{"formula": "Pd_6 cluster on the clean GaAs(110) surface", "xc": "r2SCAN+rVV10", "remark": "this method missed its lab check; reactions weren't searched for, so a lower one may exist", "relative energy of the surface-bond-cleaving geometry versus the lowest-lying intact geometry [eV]": -0.68}
{"formula": "Mg_n cluster (n = 4) on a clean wurtzite ZnO(10-10) slab", "xc": "r2SCAN+rVV10", "remark": "this method missed its lab check; reactions weren't searched for, so a lower one may exist", "relative energy of the surface-bond-cleaving geometry versus the lowest-lying intact geometry [eV]": -1.16}